compound & space group & case & method & remark & result \\
\hline
RuCoAl & F-43m & neutral antisite Ru on the Al sublattice (Ru$_{Al}$), 24-atom cell, μ$_{i}$ = μ$_{i}$(pure element) & PET-OMat-S (machine-learned potential) & - & E$_{f}$ 1.61 eV \\
BaSr2S3 & C2/c & - & PBEsol & - & B$_{0}$ 50 GPa \\
Ti$_{4}$In$_{2}$C & I4$_{1}$/amd & - & PBEsol & - & electronic DOS in a window of about ±0.4 eV centered on the Fermi energy 0.771 states/eV per atom \\
α-TeO2 & P41212 & (101) surface, 12.2 Å film & TM & - & conduction band minimum below the vacuum level 3.46 eV \\
WRuB4 & P-6m2 & (11-20) surface, 7.3 Å film & PET-MAD-S 1.6 (machine-learned potential) & - & surface formation energy 3.48 J m⁻² \\
hcp Li & P63/mmc & - & r²SCAN-L & - & electronic DOS in a window of about ±0.4 eV centered on the Fermi energy 0.475 states/eV per atom \\
SrMg$_{2}$ScAu$_{4}$ & R-3m & neutral missing Mg atom (v$_{Mg}$), 32 atoms per supercell & r2SCAN & - & electronic DOS in a window of about ±0.4 eV centered on the Fermi energy 0.529 states/eV per atom \\
Rb2PdPtO4 & Amm2 & (010) surface, 12.1 Å film & SevenNet-l3i5 (machine-learned potential) & - & surface formation energy 0.16 J m⁻² \\
GaAlAsSb & R3m & neutral As-on-Sb antisite (next to 1 Al and 3 Ga), 32-atom cell & HSE06 & - & calculated max. energy gap near E$_{F}$ 0.526 eV; calculated ε(lowest unoccupied) − ε(highest occupied) 0.526 eV \\
CsCrSe2 & R-3m & (11-20) surface, 7.7 Å film & HISS & - & calculated band gap E$_{g}$ 1.43 eV \\
Ag$_{2}$TlAsS$_{4}$(010) surface & I222 & 16.9 Å slab & SCAN+rVV10 & doubtful: the cells may differ in a second way, such as a distortion that only some of them made, so their differences needn't come from the stated change & conduction band minimum below the vacuum level 4.34 eV \\
Mg2Rh2Si & P4/mbm & neutral C interstitial, 40-atom cell & r2SCAN & - & largest atomic shift in the host crystal 0.328 Å \\